Calculated properties

compound; symmetry; case; functional; remark; formation energy with Fermi level in mid gap [eV]
rhombohedral aluminum carbide; R-3m; Mg_Al, 6c position, (x, y, z) = (0, 0, 0.29), growth chemical potentials minimizing the defect's E_form; r2SCAN with HSE06 band edges; -; 0.33
ZnAsF5; C2/c; F_i, at the defect's most favorable μ limit; r2SCAN with HSE06 band edges; -; 0.23
Li2MgBr4; Cmmm; Mg vacancy, in the growth that favours it most; r2SCAN with HSE06 band edges; -; 0.81
larnite (dicalcium silicate); -; Ca_i, at the defect's most favorable μ limit; r2SCAN with HSE06 band edges; -; 2.63
alpha-potassium bifluoride; I4/mcm; F_i, at the defect's most favorable μ limit; r2SCAN with HSE06 band edges; -; 0.38
BeSiAsP; I2_12_12_1; As_P, at the defect's most favorable μ limit; r2SCAN with HSE06 band edges; -; 0.03
Be2GeSiAs4; I-4; Li_Be, 2c position, (x, y, z) = (0, 0.5, 0.25), growth chemical potentials minimizing the defect's E_form; r2SCAN with HSE06 band edges; -; 0.72
Zn2Sn2As3P; C2; Vac_As, 2a position (0, 0.77, 0), optimal growth conditions for forming this defect; r2SCAN+rVV10 with HSE06 band edges; further charges may be stable; 1.48